| crystal | space group | system | method | remark | result |
|---|---|---|---|---|---|
| HfZrCoSi₂ | I4̄m2 | - | HSE06 | - | DOS within ~0.2 eV of E_F 0.421 states/eV per atom; spin polarization ratio near the Fermi energy 40.13 %; maximum local spin moment 1.807 μB |
| HfWZr₂C₄ | R3̄m | - | r2SCAN | - | cell volume per atom 12 Å³/atom |
| Fe₃SnSe₂ | P6₃/mmc | - | rVV10 | - | cell volume per atom 19 Å³/atom |
| MgCoIrSn | F-43m | - | optB86b-vdW+SOC | - | DOS within ~0.2 eV of E_F 0.490 states/eV per atom; maximum local spin moment 0.403 μB; magnitude of the largest atomic orbital magnetic moment 0.010 μB |
| C4H6N2Te2Ge | Pmmn | at 2 GPa | OFR2 | - | computed bandgap 2.2 eV |
| Ce2AsCl2I | P4mm | +3% uniaxial strain along [001], other dimensions held | PBEsol | - | magnetic moment 0.3 μ_B/atom |
| Cr₄TiC₅ | R3̄m | - | PET-OMat-S (machine-learned potential) | - | VRH shear modulus G 166.9 GPa; E_Hill 414.4 GPa; elastic constant C11 484.1 GPa; elastic constant C12 154.7 GPa; elastic constant C13 167.6 GPa; elastic constant C33 457.3 GPa |
| Li8SnGeO8 | Amm2 | +4.5% shear strain between [010] and [001] | rMGGAC | - | computed bandgap 4.2 eV |
| Cd₃S₂Te | P6₃mc | - | LDA | doubtful: it includes the strain energy of another functional's geometry | enthalpy of formation -0.5 eV per atom |
| Ca₂In | Pnma | +2% (001) biaxial strain | PBEsol | - | DOS within ~0.4 eV of E_F 0.810 states/eV per atom; E_strain 3.882 meV atom⁻¹; average in-plane stress (tensile positive) 1.158 GPa |
| In₃AlP₂Sb₂ | Pm | - | LAK | doubtful: it includes the strain energy of another functional's geometry | enthalpy of formation -0.3 eV per atom |
| TaNbW6 | Amm2 | - | r2SCAN | - | computed bandgap 0.0 eV |
| HfSn₄S₈Se₂ | C2/m | +1.5% (001) biaxial strain | rev-vdW-DF2 | - | E_strain 2.331 meV atom⁻¹; average in-plane stress (tensile positive) 1.069 GPa |
| Pt2CoAl2 | I4/mmm | on the lattice of Ru2CoAl2 | PBEsol+DMFT | - | largest long-lived d-shell local moment in the paramagnetic state 1.584 μB; maximum instantaneous local moment of a d shell 1.841 μB; quasiparticle mass enhancement 1/Z 5.751 |
| MgCdCoAs₂O₈ | P1 | -0.8% (001) biaxial strain | HSE06 | - | maximum local spin moment 2.727 μB |
| Mo2SSe3 | Cm | - | rev-vdW-DF2 | - | cell volume per atom 20 Å³/atom |
| C18H14O2Se2 | P-1 | -1.5% biaxial strain in the (010) plane | PBEsol+D3(BJ) | - | computed minimum direct energy gap 0.982 eV |
| Ag₅Cu₃ | I4mm | - | vdW-DF-cx | - | DOS within ~0.2 eV of E_F 0.259 states/eV per atom |
| K₄AuH₃ | Fmmm | - | PBEsol | doubtful | hole eff. mass (directional harmonic avg.) 1.937 m_e |
| IrAl₂ | Fm3̄m | -2% [111] uniaxial strain | SCAN | - | DOS within ~0.2 eV of E_F 0.392 states/eV per atom; Fermi-surface average of v_F 8.912 10⁵ m/s; E_strain 3.561 meV atom⁻¹; tension-positive uniaxial stress -3.421 GPa |
| Na2InBO4 | I-4 | - | SevenNet-l3i5 (machine-learned potential) | - | bulk modulus B 82 GPa |
| Co₄PtNi | Pmm2 | - | SevenNet-0 (machine-learned potential) | without LO-TO splitting | highest Γ-point phonon frequency 242 cm^-1 |
| β-Mg₂V₂O₇ | - | -0.5% [010] uniaxial strain | r²SCAN+rVV10 | doubtful | hole eff. mass (directional harmonic avg.) 2.485 m_e |
| Y2Cd3Si2 | C2/m | on the lattice of Y2Al3Si2 | PBEsol | - | DOS within ~0.2 eV of E_F 0.448 states/eV per atom; VRH shear modulus G 60.27 GPa; E_Hill 156.1 GPa; Poisson's ratio ν_H in the Hill approximation 0.295; v_L (polycrystal) 5.343 km/s; v_t (polycrystal) 2.881 km/s |